DFT results

crystal & space group & case & theory & remark & result \\
\hline
amorphous HfO2 with 6.7 F per nm² & - & surface O atom (bonded to Hf, and to Mo of the adsorbate; 2.5 Å below the adsorbate-free surface's top heavy atom) beside intact adsorbed MoF6, coverage 0.84 per nm² & r2SCAN ΔSCF on r2SCAN+rVV10 geometries & its lab check passed, but had no case like this; one small patch, and a learned potential made the glass; the surface is metastable, as it has a lower form; a bond of the surface opens & O 1s XPS shift due to initial-state effects, measured from the substrate's own peak 1.48 eV \\
GaSb & F-43m & Te on Sb's site at the Ga core of the 30° Shockley partial, Burgers vector 1/6⟨112⟩, line along ⟨110⟩, glide plane (111), core structure: glide set, with its core atoms paired along the line, one defect per 17.3 Å of line & r2SCAN & this method missed its lab check in Si; includes the potential of a charged line, which depends on the cell & dislocation binding energy for a Fermi level 0.09 eV above the valence band maximum, positive if attractive 0.30 eV; dislocation binding energy for a Fermi level 0.36 eV above the valence band maximum, positive if attractive 0.30 eV \\
β-Si₃N₄(101̄0) slab capped with 4.5 NH₂/nm² and 4.5 NH/nm² & - & etch step (*N)2SiF2 + HF(g) + H2O(g) → (*N)SiF3 + *NH + H2O(g) (HF breaking the Si-N back bond, with H2O as the proton's relay; once the site has reacted with 1 HF), 1.32 nm² supercell & r2SCAN+rVV10 & - & E_HOMO − E_vac of the slab before reaction -4.94 eV; slab LUMO energy vs. vacuum before the reaction step -0.83 eV; outward dipole moment of the cell at the TS relative to the unreacted surface -0.55 e Å \\
Ti diffusion along the Σ5 (310)[001] symmetric tilt grain boundary in fcc Rh & - & - & r2SCAN & this method missed its lab check & energy penalty for substitutional occupancy by Ti relative to its most stable state there 0.00 eV; energy of the Ti interstitial/interstitialcy relative to the lowest-energy Ti configuration there 1.12 eV \\
amorphous In-Ga oxide (In:Ga = 1:1) & - & O atom (bonded to 3 In; to 3 In and 1 Ga without the defect; 2.32 Å from the defect) at an O vacancy with one H 3.0 Å away (charge +1; as H on metal; the missing O was bonded to 2 In and 2 Ga; the metals nearest to the vacant site are In at 2.2 Å, Ga at 2.4 Å, Ga at 2.4 Å, In at 2.8 Å and Ga at 3.4 Å) & r2SCAN & such values missed their lab check; a learned potential made the glass; the sign means little, as η is near 1 & electric quadrupole coupling constant C_Q of the O-17 nucleus -4.70 MHz; asymmetry parameter η of the electric field gradient tensor 0.98 \\
MgZnO2 & Pmc21 & H on O's site, an ordered alloy, on the 2a site with 2 Mg + 2 Zn neighbours at a mean 1.98 Å & HSE06 + a hydrogenic model with r2SCAN's band mass & the host's gap may be too narrow; this method missed its lab check & trap level E_t − E_v (1+/0) 3.78 eV; donor ionization energy (1+/0) 0.08 eV \\
wurtzite aluminium nitride & P6₃mc, No. 186 & complex formed by substitutional zinc on the aluminum site and a hydrogen interstitial (Zn_Al–Hᵢ), charge -1, spin 1/2, about Cs symmetry, nucleus: Al with 4 N at 1.88 to 1.91 Å and 1 H at 1.96 Å, 1.96 Å from the atom with the most spin, mean of 2 alike & HSE06 & this charge is never the stable one; the isotropic part lacks core polarization & ²⁷Al principal hyperfine constant A_ii (smallest in magnitude) -12.4 MHz; principal ²⁷Al hyperfine coupling of second-largest magnitude -17.0 MHz; largest-magnitude principal component of A(²⁷Al) -17.1 MHz \\
O dangling bond (backed by one Si) with added F near the interface of SiO2 on Si(001) & - & within non-crystalline SiO₂, 4.0 Å from interface no. 1 & r2SCAN & one site in one model; the site was built around H, so may be tight; a lower structure may be missing; the passivant doesn't stay bonded at the defect; the defect moves or rebonds away from this site; not checked against measurements & binding energy of F relative to an interstitial F 4.3 Å into the amorphous SiO₂, E_F at the valence-band maximum of Si (positive = bound) -0.79 eV; F binding energy (positive if bound) relative to interstitial F 4.3 Å into amorphous SiO₂, Fermi level at mid-gap of Si -1.05 eV; F binding energy, E_F at the bottom of the Si conduction band, reference interstitial F 4.3 Å into amorphous SiO₂, positive when bound -1.05 eV \\
the aqueous cleavage of the Hf-O bond of Hf(OH)F2-OHf(OH)3 (a cluster model of HfO2) by HCl & - & 3 further explicit waters, etchant at 1 mol/L, its parts already together, a path on which the metal first binds the new group & B3LYP-D4/C-PCM & this method missed its lab check; the metal has fewer neighbors than in many solids, so may react far more easily than its film; the metal may hold too few waters; ωB97M-V's barriers on metals are below measured ones; forms with a further bridge, which can be much lower, were left out & Gibbs free energy increase at 25 °C between the two points that define the ωB97M-V barrier 58.3 kJ/mol \\
titanium trialuminide & I4/mmm, No. 139 & V_Al–S complex, energetically preferred Al site, S adjacent to 4 Ti and 8 Al, includes forming the vacancy, sulfur uptake from H₂S giving off H₂, removed atom going to pure aluminum & PBEsol on rescaled r2SCAN geometries & not checked against measurements & solution energy E_sol excluding zero-point energy -0.19 eV; ZPE-corrected solution energy (ZPE from r2SCAN) -0.29 eV \\
hafnium zirconate & Pc, No. 7 & complex formed by substitutional tungsten on the hafnium site and a hydrogen interstitial (W_Hf–Hᵢ), polar orthorhombic structure, Hf and Zr in alternate (001) atomic planes, charge +1, spin quantum number 1, close to C1 point symmetry & DD-PBE0 on HSE06 geometries & - & spin population summed over all H atoms 0.02 electrons; spin population summed over all Hf atoms 0.02 electrons; spin population summed over all O atoms 0.41 electrons; spin population summed over all W atoms 1.50 electrons; spin population summed over all Zr atoms 0.04 electrons \\
Cl-terminated Ge(001)-(2×1) except at the reaction site & - & reaction SnCl4(g) → SnCl3* + Cl* (dissociative adsorption) at the two atoms of one dimer (bare Ge and bare Ge), surface cell area 2.56 nm² & HSE06-D3(BJ)//r2SCAN+rVV10 with a ωB97M-V cluster correction & r2SCAN+rVV10 missed its lab check on barriers & activation barrier relative to the adsorbed state 0.32 eV; E_TS − E(separated reactants) -0.51 eV; reverse barrier height with respect to an intermediate 1.56 eV; overall kinetic barrier (largest cumulative energy climb between any state and a later one) 0.32 eV \\
single Mo adatom at a B step (with a triangular microfacet) of fcc Co(111) & - & - & transition-state theory on r2SCAN+rVV10 with RPBE's prefactor & this method missed its lab check on barriers; the adatom is metastable, as it's lower once it enters or rearranges the surface; functionals disagree on its spin; the prefactor is assumed, and may be tenfold off & per-path rate constant for interlayer exchange down the step at 25 °C 2e+10 s⁻¹; per-path rate constant for interlayer exchange down the step at 100 °C 5.4e+10 s⁻¹ \\
In₂O₃ in the amorphous state & - & In atom (bonded to 6 O; 3.94 Å from the defect) at an O vacancy holding two H (charge +2; as one H on metal and a hydroxyl; the missing O was bonded to 4 In; nearest metals In at 2.1 Å, In at 2.1 Å, In at 2.4 Å, In at 2.6 Å and In at 3.5 Å) & r2SCAN & not checked against measurements; a learned potential made the glass; without the cell's charged background, about 0.2 eV higher per unit of positive charge; with the core hole its sign may differ & initial-state In 1s core-level binding energy shift relative to the In average in the defect-free film -0.58 eV; defect-induced initial-state shift in the In 1s binding energy of the same atom 0.14 eV \\
α-aluminium oxide & R3̄c, No. 167 & ruthenium interstitial (Ruᵢ), charge +3, spin 1/2, about C1 symmetry, nucleus: Ru with 6 O at 1.93 to 2.07 Å and 1 Al at 2.26 Å, part of the defect and with the most spin & PBEsol on HSE06 geometries & - & spin-up minus spin-down electron count in the atom's Voronoi cell 0.732 electrons \\
aqueous-phase Ge–O bond scission in the cluster model Ge(GeH₃)(OH)₂–OGeH₃ of native GeOx, etchant HCl & - & reactants plus 3 explicit H2O, preformed etchant complex conc. 1 M, associative mechanism & LC-ωPBE-D3(BJ)/SMD//B3LYP-D4 & this method missed its lab check & effective activation Gibbs energy at 25 °C (maximum rise above the lowest preceding minimum, reactants included) 20.4 kJ/mol; log10 k (Eyring, per bond, k in s⁻¹, 25 °C, 1 M preassociated etchant) 9.2 \\
amorphous gallium-zinc oxide (2:1 Ga:Zn) & - & O atom (neighbours Ga at 1.89 Å (which has 4 O), Ga at 1.92 Å (4 O), Ga at 1.94 Å (4 O); 2.19 Å from the defect) at an O vacancy (charge +2; the missing O was bonded to 3 Ga; nearest metals Ga at 1.7 Å, Ga at 1.9 Å, Ga at 2.5 Å, Ga at 3.3 Å and Zn at 3.3 Å), spectrum broadened by 1 eV, photon energies calibrated using the experimental ZnO peak & LAK with a full core hole on r2SCAN geometries & such values missed their lab check; a learned potential made the glass; includes a lasting rearrangement of the glass & X-ray absorption onset E_onset at the O K edge (0.25 Mb criterion) 532.51 eV; center of gravity of the O K-edge absorption from 528 to 548 eV 538.71 eV; energy position of peak 1 of 2 in the O K-edge X-ray absorption near-edge structure 533.9 eV; O K-edge NEXAFS peak energy (2nd peak out of 2) 540.4 eV \\
aqueous-phase Si–H bond breaking induced by the HF₂⁻ ion in the Si native-oxide model cluster Si(OSiH₃)₂(SiH₃)–H & - & with 3 extra explicit water molecules and 1 M etchant, via an associative route & PBE0-D3(BJ)/SMD//B3LYP-D4 & this method missed its lab check & effective activation Gibbs energy at 25 °C (maximum rise above the lowest preceding minimum, reactants included) 60.8 kJ/mol; log10 of the per-bond transition state theory rate in s⁻¹ at 25 °C in 1 M etchant 2.1 \\
H₂* + Cl* → HCl* + H* at the (110) facet of IrAl terminated by both Al and Ir, with 7.8 Cl per nm² already preadsorbed & - & 1.02 nm² surface supercell & RPBE//rev-vdW-DF2 & not checked against measurements; the layer rearranges into a higher form than its reference, and a lower one may exist & energy of reaction with all species adsorbed separately -0.96 eV \\
amorphous In-Ga-Zn oxide (In:Ga:Zn = 1:1:2) & - & O atom (bonded to 2 Ga and 1 Zn; 3.69 Å from the defect) at interstitial H (charge +1; as a hydroxyl; nearest metals Ga at 2.5 Å, Zn at 2.6 Å, Ga at 2.7 Å, In at 2.7 Å and In at 2.8 Å) & HSE06 on r2SCAN geometries & such values missed their lab check; a learned potential made the glass; includes a lasting rearrangement of the glass & electric quadrupole coupling constant C_Q of the O-17 nucleus 4.66 MHz \\
free-standing (111) slab of polar orthorhombic (Pca21) Hf₀.₅Zr₀.₅O₂ with 6 cation layers & - & polar axis c, Hf and Zr in alternate planes, with 1 × (OH⁻ added on the positive face and H⁺ added on the negative face), doped with 1 La for Hf and 1 interstitial H per 45 Å² cell, dopants in the outermost cation layer at the polarization's negative face & r2SCAN+rVV10 & not checked against measurements & dissolution energy of hexagonal La₂O₃ together with H₂O (displaced host cations form monoclinic HfO₂) -1.921 eV per La \\
amorphous In-Ga-Zn oxide (In:Ga:Zn = 1:4:1) & - & O atom (of a hydroxyl; neighbours Ga at 1.84 Å (which has 4 O), Zn at 2.05 Å (4 O); H at 0.981 Å; 0.98 Å from the defect) at interstitial H (charge +1; as a hydroxyl; nearest metals Ga at 2.4 Å, Zn at 2.5 Å, Ga at 3.1 Å, Ga at 3.2 Å and Ga at 3.3 Å) & HSE06 ΔSCF on r2SCAN geometries & a learned potential made the glass; includes a lasting rearrangement of the glass; without the cell's charged background, about 0.2 eV higher per unit of positive charge & E_B(O 1s) − ⟨E_B(O 1s, defect-free film)⟩ 1.60 eV \\
amorphous indium-zinc oxide (2:1 In:Zn) & - & O atom (bonded to 2 In and 1 Zn; 3.50 Å from the defect) at an O vacancy holding one H (charge -1; as H on metal; the missing O was bonded to 3 In; nearest metals In at 1.8 Å, In at 2.1 Å, In at 2.7 Å, In at 3.5 Å and In at 3.6 Å) & LAK on r2SCAN geometries & such values missed their lab check; a learned potential made the glass; it may ionize in a larger cell; metals trap two of the electrons, and in HSE06 such forms are almost never as stable as charge +1 & electric quadrupole coupling constant C_Q of the O-17 nucleus 4.65 MHz \\
SiH₃CH₃* → SiH₂CH₃* + H* on the Ni-terminated (100) surface of δ-Ni₂Si (b < a < c setting) with 5.7 CO/nm² preadsorbed & - & 1.05 nm² surface supercell & harmonic transition-state theory on rev-vdW-DF2 & this method missed its lab check on clean surfaces' barriers; the layer rearranges into a higher form than its reference, and a lower one may exist; no saddle was found on the path & log₁₀ of the forward rate constant k_f (s⁻¹) at 200 °C 12.7; log₁₀ of the forward rate constant k_f (s⁻¹) at 300 °C 12.8; log₁₀ of the forward rate constant k_f (s⁻¹) at 400 °C 12.9; base-10 logarithm of the per-site reverse rate constant in s⁻¹ at 300 °C and unit coverages 13.1; base-10 logarithm of the reaction probability per incident gas molecule at 300 °C, if not blocked by the layer 0.0 \\
dissociation of Al(CH₃CH(CH₂)CH₃)F* into AlF* and CH₃CH(CH₂)CH₃* on Al/Ru-terminated RuAl(110) & - & - & RPBE//rev-vdW-DF2 & - & transition-state energy relative to the adsorbed reactant 0.03 eV \\
monoclinic zirconium oxide & P2₁/c, No. 14 & substitutional platinum on the zirconium site (PtZr), total magnetic moment 1 μB for q = +1 and 0 μB for q = 0 & HSE06 & - & trap level E_t − E_v (1+/0) 0.89 eV; donor ionization energy (1+/0) 4.40 eV \\
cubic boron monoarsenide & - & substitutional barium on the boron site (BaB), each chemical potential set to the energy per atom of the pure element & HSE06 & not converged with the cell's size; not checked against measurements & defect formation energy at the valence band maximum (q = +1) 6.89 eV \\
MoO2I2 adsorbed on Mo(110) precovered with 7.1 CH3 per nm² & - & 1.12 nm² cell & optB88-vdW//rev-vdW-DF2 & the same calculation in rev-vdW-DF2 missed its lab check on clean surfaces; it may split as it lands & change in E_ads with respect to the pristine surface (positive = less strongly bound) 2.91 eV \\
Ge DB backed by three Ge atoms near the Ge(001)/Al₂O₃ interface & - & 0.6 Å into the Ge from interface 2, the lower (001) face of Ge against Al2O3, total charge 0, reaction: Ge-H → bare Ge + H in a nearby bond & r2SCAN + harmonic transition-state theory & one path at one site in one model; only H's modes are counted; no tunnelling; not checked against measurements & forward-rate isotope ratio, H over D, at T = 125 °C 2.1; forward-rate isotope ratio, H over D, at T = 400 °C 1.7; deuterium kinetic isotope effect (k_H/k_D) for the backward reaction at 125 °C 1.6; deuterium kinetic isotope effect (k_H/k_D) for the backward reaction at 400 °C 1.5 \\
(101̄0) slab in vacuum with 6 cation layers cleaved from bulk wurtzite AlN (space group P6_3mc) & - & bare 3×2 supercell of 92 Å² with 1 Y substituting for Al, dopants in cation layer 2 from the surface & one-shot HSE06 on r2SCAN+rVV10 orbitals and geometries & not checked against measurements & solution energy (taking up rock-salt YN and giving off wurtzite AlN) 1.743 eV per Y \\
O-doped InN (P63mc, 1.39% of N sites substituted, 4.5×10²⁰ cm⁻³) & - & non-SOC calculation, ordered array of neutral impurities, host at its undoped r2SCAN lattice constants & r2SCAN & not checked against measurements & free-electron density normalized to the dopant density (n/N_dop) 1 \\
a-In–Ga–Zn–O with cation ratio In:Ga:Zn = 1:1:4 & - & Ga atom (bonded to 4 O; 3.27 Å from the defect) at an O vacancy holding one H (charge -1; as H on metal; the missing O was bonded to 1 In, 1 Ga and 2 Zn; nearest metals Ga at 1.9 Å, Zn at 2.1 Å, In at 2.4 Å, Zn at 2.6 Å and In at 3.3 Å) & HSE06 on r2SCAN geometries & such values missed their lab check; a learned potential made the glass; it may ionize in a larger cell; metals trap two of the electrons, and in HSE06 such forms are almost never as stable as charge +1 & C_Q(⁷¹Ga) -14.2 MHz \\